DFT results

VMgN<sub>2</sub> (space group R-3m), (11-20) facet, 5.8 Å slab / r2SCAN+SOC / surface energy: 2.11 J/m²
GaNbHf<sub>2</sub> (space group P4/mmm), (1 1 0) facet, 12.1 Å slab / BEEF-vdW / work function: 4.50 eV
NbTiCN (space group C2/m), (0 0 1) facet, 15.5 Å slab / vdW-DF3-opt1 / computed band gap: 0.00 eV
GeSi<sub>5</sub> (space group R3), Ge<sub>Si</sub><sup>0</sup> defect (site 6 of 6), 48-atom host supercell, Si-rich regime / OFR2 (remark: doubtful: it includes the strain energy of another functional's geometry) / formation energy: -0.09 eV